Simulation summary

rev-vdW-DF2 predicts that the reaction Al(dmap)Cl2* → AlCl2* + dmap* on Al/Cu-terminated θ-CuAl2(101) (dmap: 1-dimethylamino-2-propoxide) has a Al-N distance in the transition state (breaking bond) of 3.45 Å, a magnitude of the transition state's imaginary frequency (rigid slab) of 48 cm-1, a net Bader charge on the adsorbate in the transition state of -0.83 e and a zero-point correction to the forward barrier of -0.07 eV.

rev-vdW-DF2 predicts that the reaction Al(iPr-amd)I2* → AlI2* + iPr-amd* on Al/Cu-terminated η2-CuAl(001) (axes b < c < a) (iPr-amd: N,N'-diisopropylacetamidinate) has a Al-N distance in the transition state (breaking bond) of 2.52 Å, a magnitude of the transition state's imaginary frequency (rigid slab) of 87 cm-1, a net Bader charge on the adsorbate in the transition state of -0.88 e and a zero-point correction to the forward barrier of -0.03 eV.

rev-vdW-DF2 gives the decomposition of surface-bound Al(CH3CH(CH2)CH3)(Me-amd) to adsorbed Al(CH3CH(CH2)CH3) and adsorbed N,N'-dimethylacetamidinate on the Al/Ru-terminated (110) face of RuAl (Me-amd: N,N'-dimethylacetamidinate) a Al-N distance in the transition state (breaking bond) of 2.56 Å, a magnitude of the transition state's imaginary frequency (rigid slab) of 73 cm-1, a net Bader charge on the adsorbate in the transition state of 0.31 e and a zero-point correction to the forward barrier of 0.03 eV.

rev-vdW-DF2 predicts that the reaction Al(Me-amd)I* → AlI* + Me-amd* on Al-terminated NiAl(100) (Me-amd: N,N'-dimethylacetamidinate) has a Al-N distance in the transition state (breaking bond) of 2.52 Å, a magnitude of the transition state's imaginary frequency (rigid slab) of 100 cm-1, a net Bader charge on the adsorbate in the transition state of -1.33 e and a zero-point correction to the forward barrier of 0.01 eV.